Calculated properties

[B2GP-PLYP-D3(BJ)//ωB97X-D3(BJ)] gas-phase ion-pair formation e⁻ + SiH(OMe)2 → SiH(OMe)⁻ + OCH3⁺ (rearranged) + e⁻ (remark: not checked against measurements): thermodynamic threshold energy at 0 K = 10.25 eV